DFT results

When the formation of [Al(C6H5O3)(H2O)4]²⁺ and 2 H2O from [Al(H2O)6]³⁺ and C6H5O3⁻ in aqueous solution (ligand, in any protonation state: maltolate) is calculated with ωB97M-V/SMD//B3LYP-D4 with no outer waters (remark: this method missed its lab check; the method's mean absolute error on like measurements is 8.1 log units), the lg K for complex formation at 25 °C is 25.5 and the standard Gibbs energy of reaction (Δ_rG°) at 25 °C is -145.3 kJ/mol. When the second transition state in the aqueous cleavage of the Si-O bond of Si(OH)F2-OSiH3 (a cluster model of SiO2) by HF2⁻ (6 further explicit waters, etchant at 1 mol/L, associative path; at this point: Si-F forms and H transfer) is calculated with B3LYP-D4/C-PCM, the r(Si–O_leaving) is 1.673 angstrom, the imaginary frequency (absolute value) is 84 1/cm, the length of the forming Si–F bond is 2.544 angstrom and the entering group–reaction centre–leaving group angle is 175 degrees. When the Ge(HO2)2(OH)4²⁻ ion in water solution (octahedral, singlet, ligand bound by 2 O, protonated at O ×2; ligand, in any protonation state: peroxide) is calculated with B3LYP-D4/C-PCM with 12 explicit outer waters, the average distance between Ge and the ligand's coordinating O is 2.008 angstrom, the average Ge–OH bond length is 1.883 angstrom, the number of solute–H···OH₂ hydrogen bonds to the outer waters is 3 and the H-bond count with outer waters (solute as acceptor) is 11. We ran RPBE on r2SCAN geometries on one impact of a neutral 15 eV Ar atom on clean (100) surface of silicon with buckled dimers in a p(2×2) arrangement (0° off normal, aimed 0.1 Å from the uppermost Si, initial line of flight 0.10 Å from top Si and 1.82 Å from Si at depth 1.4 Å, T_sub = 0 K, at the time step with the largest force on the projectile) (remark: not checked against measurements; one trajectory, not a mean) and found that its E_pot relative to the resting slab plus the isolated projectile is 6.21 eV. We ran HSE06 on r2SCAN geometries on an O atom (neighbours Zn at 1.91 Å (which has 4 O), In at 2.04 Å (4 O), In at 2.09 Å (4 O); 1.81 Å from the defect) at an O vacancy (charge +1; the missing O was bonded to 3 In and 1 Zn; nearest metals In at 1.9 Å, Zn at 2.2 Å, In at 2.5 Å, In at 2.8 Å and In at 2.9 Å) in a-InGaZnO4 (low density, 5.53 g/cc) (remark: not checked against measurements; a learned potential made the glass; this form is never the stable one in HSE06) and found that its ¹⁷O a_iso is -87.0 MHz, its oxygen-17 principal hyperfine parameter A of smallest magnitude is -77.0 MHz, its principal value of A(¹⁷O) with the second-largest magnitude is -77.0 MHz and its principal ¹⁷O hyperfine coupling constant of largest magnitude is -106 MHz. We ran PBEsol ΔSCF on r2SCAN+rVV10 geometries on a C atom (in C2H5Zn; bonded to 3 H and C) of the adsorbed product of the step O-SiMe3* + ZnEt2 → O-ZnEt* + SiMe3Et (earlier: SiMe3(NMe2) binds at O-H and loses NMe2 as HNMe2) on α-cristobalite SiO2 (101) with silanol number α_OH = 4.9 nm⁻² (single silanols) (adsorption density 0.61 nm⁻²) (remark: not checked against measurements; the product may have lower forms) and found that its core-level C 1s binding-energy shift (relative to C bonded to 3 H and C in gaseous ZnEt2) is -0.26 eV. We ran transition-state theory on r2SCAN+rVV10 on tetrakis(dimethylamido)hafnium adsorbed on a full inhibitor layer of 3-hexyne (bound by hexyne → C6H9* + ½ H2; 3.2 per nm²), less one molecule per cell, on bare Ru(0001) (1.57 nm² cell, gas at 10 Pa) (remark: not checked against measurements; a better pose may have been missed; with estimated vibrations) and found that its log10(equilibrium coverage) of the molecularly adsorbed species at 250 °C, as a fraction of sites and with reactions neglected is -9.4. When the reaction WF6 → WF5* + F* (dissociative adsorption) on clean (10-10) facet of wurtzite-phase ZnO (surface cell area 1.34 nm²) is calculated with r2SCAN+rVV10 (remark: this method missed its lab check on barriers), the energy barrier measured from the adsorbed state is 0.37 eV, the ΔE_TS with reactants at infinite separation as reference is -1.78 eV and the reverse activation barrier E_a(rev) is 0.16 eV.